Calculated properties

| Formula | Symmetry | System | Theory | Remark | Result |
|---|---|---|---|---|---|
| one Ta atom on free-standing monolayer 1H-MoS2 with two neighbouring empty S columns | - | - | HSE06+rVV10 on r2SCAN+rVV10 geometries | the same calculation in r2SCAN+rVV10 missed its lab check | saddle-point energy for passing through, measured from the free-atom limit -6.13 eV; energy relative to an adatom on the pristine sheet at the transition state for passing through -3.21 eV |
| hexafluorobutadiene adsorbed on α-cristobalite SiO2(101) with 4.9 Si-CH3 per nm² | - | coverage 0.61 per nm², intact | r2SCAN+rVV10 | at best metastable, as a reacted form is lower in r2SCAN+rVV10 | adsorbate net charge from Bader analysis -0.02 e; shift in the local vacuum level above the surface upon adsorption -0.12 eV |
| amorphous indium gallium zinc oxide with an atomic ratio of In:Ga:Zn = 5:1:3 | - | 24 Zn atoms, quenched, defect-free, sample ID 2 | HSE06 on r2SCAN geometries | such values missed their lab check; a learned potential made the glass | site-averaged absolute value of C_Q for ⁶⁷Zn (all Zn sites) 21.7 MHz; average magnitude of C_Q(⁶⁷Zn) for the 17 Zn atoms bonded to 4 O 24.4 MHz; average magnitude of C_Q(⁶⁷Zn) for the 7 Zn atoms bonded to 5 O 15.2 MHz |
| (01-12) InF3 surface | - | ligand transfer F* + BCl3 → Cl* + BFCl2, which hands Cl to a top In atom (originally bonded to 6 F; already with 1 Cl in place of as many F), surface area of 1.17 nm² per cell | ωB97M-V//r2SCAN+rVV10 | r2SCAN+rVV10 missed its lab check on barriers | barrier height measured from the adsorbed state 0.97 eV; transition-state energy relative to the separated reactants -0.14 eV; activation energy of the reverse reaction, measured from the adsorbed products 1.93 eV; overall barrier including desorption (largest rise from any state to a later one) 1.45 eV |
| aqueous cleavage of the B-N bond of B(OH)2-NHBH2 (a cluster model of boron nitride) by water | - | microsolvated by 3 additional waters, in pure water, associative channel | LC-ωPBE-D3(BJ)/SMD//B3LYP-D4 | this method missed its lab check; a lower path may exist | Gibbs free energy barrier at 25 °C (largest rise from the reactants or any preceding minimum) 100.2 kJ/mol; log10 of the pseudo-first-order Eyring rate constant per bond in s⁻¹ at 25 °C in pure water -4.8 |
| gaseous CrH | - | name: chromium monohydride | CCSD(T)//ωB97X-D3(BJ) | not checked against measurements; a ground state's spin is unsure | adiabatic electron affinity 0.49 eV; anion vertical electron detachment energy (VEDE) 0.52 eV |
| Sc-substituted rutile TiO2 (8-f.u. supercell, 2 Sc_Ti, 1 oxygen vacancy) | - | (110)-oriented film constrained to the SnO2 lattice, most stable arrangement tested, Cm phase, ideal rutile frame with a ≤ b, single-domain state at fixed strain and 0 K | LDA | the same calculation in r2SCAN+rVV10 missed its lab check; for one orientation of the dopants; r2SCAN+rVV10 missed a lab check of how strain shifts anatase's soft mode; undoped rutile TiO2 comes out much too soft | through-thickness polarization induced by a 1 MV/cm field (polarity with the stronger response) 2.46 μC/cm²; volumetric energy storage density (ESD) at 1 MV/cm across the film thickness in the softer bias polarity 1.25 J/cm³ |
| layered hexagonal AlN with buckling suppressed by constraint | - | σij = 0 for all components | LDA | not checked against measurements | total energy difference with respect to the wurtzite phase 181.2 meV per formula unit |
| HfZrO4 | Pc | vacancy of Hf next to a vacancy of O, polar orthorhombic phase, Hf and Zr in alternate (001) planes, charge -3, spin 1/2, on the O site with 2 Hf and 1 Zr at a mean 2.11 Å, about C1 symmetry, nucleus: Zr with 6 O at 2.02 to 2.28 Å, with the most spin | HSE06 | hardly checked against measurements for such a metal; much of the isotropic part may be the PAW potential's error; the isotropic part is numerically unsure by about 3 MHz; the orbital term is left out, and may be large; the isotropic part lacks core polarization | smallest-magnitude principal value of the ⁹¹Zr hyperfine tensor -104 MHz; ⁹¹Zr hyperfine interaction tensor eigenvalue of second-largest magnitude -115 MHz; largest-magnitude principal value of the ⁹¹Zr hyperfine tensor -150 MHz |
| the reaction Al(CH3)3* → Al(CH3)2* + CH3* on Al/Sc-terminated Al3Sc(111) precovered with 16.4 Al per nm² | - | 1.16 nm² cell | harmonic transition-state theory on RPBE//rev-vdW-DF2 | the surface itself rearranges; an adsorbed state may be short-lived; only an estimate, as no saddle converged | log10 of the rate constant of the forward reaction in s⁻¹ at 200 °C 13.0; log10 of the rate constant of the forward reaction in s⁻¹ at 300 °C 13.1; log10 of the rate constant of the forward reaction in s⁻¹ at 400 °C 13.1 |
| β-Ga2O3 | C2/m | aluminum atom occupying a gallium lattice site complexed with a gallium-site vacancy, charge -1, spin 1, on the Ga site with 4 O at a mean 1.84 Å and the Ga site with 4 O at a mean 1.84 Å, about C2h symmetry, nucleus: O with 2 Ga at 1.97 Å, with the most spin, mean of 2 alike | r2SCAN on HSE06 geometries | - | nuclear quadrupole coupling constant of ¹⁷O -13.7 MHz; local spin population from Voronoi analysis 0.883 electrons |
| substitutional Ga at a site 1.4 Å below the Mo(100) surface | - | - | r2SCAN+rVV10 on rescaled rev-vdW-DF2 geometries | the same calculation in rev-vdW-DF2 missed its lab check on pure metals | formation energy of substitutional Ga at the Mo site relative to GaH3(g) − 3/2 H2(g) and Mo(s) -1.22 eV |
| gaseous W(HCOO)(OH)Cl2 | - | - | r2SCAN-D4//ωB97X-D3(BJ) | the singlet is spin-contaminated, so the true gap may be twice this; strong spin-orbit coupling is left out | singlet–triplet energy difference (singlet minus triplet) 36.4 kJ/mol |
| gaseous NEtMe | - | name: ethylmethylaminyl radical | PBE0-D3(BJ)//ωB97X-D3(BJ) | this method's mean absolute error is over its lab check's limit | adiabatic electron affinity 0.49 eV |
| InGaZnO4 in a low-density amorphous state at 5.24 g/cm³ | - | O atom (bonded to 1 In and 2 Ga; 2.76 Å from the defect) at an O vacancy holding one H (charge -1; as H on metal; the missing O was bonded to 1 Ga and 2 Zn; nearest metals Zn at 1.3 Å, Zn at 1.6 Å, Ga at 1.7 Å, In at 3.1 Å and Zn at 3.5 Å) | HSE06 on r2SCAN geometries | such values missed their lab check; a learned potential made the glass; metals trap two of the electrons, and in HSE06 such forms are almost never as stable as charge +1 | ¹⁷O quadrupole coupling constant (C_Q) 6.01 MHz |
| Ag | Fm-3m | free-standing 0.95 nm thick (111) film, 4 atomic layers, 300 K, current along [10-1] | PBEsol + non-self-consistent spin-orbit coupling on rescaled r2SCAN geometries | not checked against measurements | ballistic conductance per unit width for a Fermi level shift of -0.2 eV 11.3 G₀/nm; ballistic conductance per unit width for a Fermi level shift of -0.1 eV 11.6 G₀/nm; ballistic conductance per unit width for a Fermi level shift of +0.1 eV 11.5 G₀/nm; ballistic conductance per unit width for a Fermi level shift of +0.2 eV 11.6 G₀/nm |
| loss of neutral CO from Ni(C2H4)(CO)⁻ to form Ni(C2H4)⁻ in the gas phase | - | - | ωB97M-V//ωB97X-D3(BJ) | not checked against measurements; the double hybrid and the other functionals disagree | ΔE of dissociation at 0 K 2.03 eV |
| one Au atom on free-standing pristine monolayer 1H-WSe2, at 4% biaxial tension | - | - | r2SCAN+rVV10 | this method missed its lab check | E_ads at the most favorable site, referenced to the isolated atom, positive for binding 0.98 eV; saddle-point energy for passing through, measured from the free-atom limit 1.07 eV; adsorption energy at the most stable site relative to bulk Au, negative if more stable than the bulk 2.84 eV; ΔETS for passing through the sheet (ref. bulk Au) 4.88 eV |
| gaseous ReS2⁺ | - | triplet, cation of: rhenium disulfide | ωB97X-D3(BJ) | a ground state's spin is unsure | harmonic vibrational wavenumber (mode 1 of 3, in increasing order) 202 cm^-1; harmonic vibrational wavenumber (mode 2 of 3, in increasing order) 606 cm^-1; harmonic vibrational wavenumber (mode 3 of 3, in increasing order) 635 cm^-1 |
| β-Si3N4(0001) with 6.0 OH and 6.0 NH per nm², carrying the product of Mo(CO)6 → Mo(CO)5* + CO | - | reaction Mo(CO)5* + H2 → Mo(CO)4(H2)* + CO, cell footprint 1.50 nm², gas pressure set to 10 Pa | transition-state theory on ωB97M-V//r2SCAN+rVV10 | not checked against measurements; the ligand could probably leave far faster unaided; the slab has a lower form | base-10 logarithm of the unimolecular rate constant from the adsorbed state in s⁻¹ at 250 °C 4.8 |
| gas-phase reaction CH3CH2SH + SiF(OSiH3)3 → HF + Si(OSiH3)3(SCH2CH3) | - | second reactant: a molecular model of a fluoride; surface modeled: silica | ωB97X-D3(BJ) | - | new H–F bond length in the first product 0.93 Å; Mayer's bond order for the new hydrogen-fluorine bond in the first-listed product 0.97; Si-S bond length in the second product (bond formed by the reaction) 2.11 Å; Si–S Mayer bond order in the second product (new bond) 1.16; q_Hirshfeld(Si) at the reaction site in the second product 0.52 e |
| initially bare Si(100), with buckled dimers (p(2×2)), then modified (added Cl: 3.4 per nm²) | - | recoil ejection of SiCl from the surface, kick along the outward normal to the group SiCl as a whole, which has 3 Si-Si bonds to the surface and whose Si lies 1.94 Å below the highest atom, 1.18 nm² cell at 0 K | r2SCAN | this method missed its lab check on differences between elements' cohesive energies | frozen-fragment dissociation energy for loss of neutral SiCl 6.05 eV |
| gaseous Mo(PF3) | - | name: (trifluorophosphine)molybdenum | PBE0-D3(BJ)//ωB97X-D3(BJ) | the triplet is spin-contaminated, so the true gap may differ much; a ground state's spin is unsure | electronic energy of the S = 1 state relative to the S = 2 state 0.66 eV |
| first intermediate in the aqueous cleavage of the Si-O bond of Si(NH2)(OH)2-OSiH3 (a cluster model of silicon oxynitride) by HF | - | 3 further explicit waters, etchant at 1 mol/L, associative path; at this point: adduct | ωB97M-V/SMD//B3LYP-D4 | - | WBI(Si–O_leaving) 0.68; partial charge on the central Si from IAO population analysis 1.91 e; IAO atomic charge on the departing O atom -1.03 e; Si-F Wiberg bond order (new bond) 0.51 |